First-principles data

We ran r²SCAN on EuNbO3 in Pm-3m and found that its magnetic moment is 1.39 μB/atom.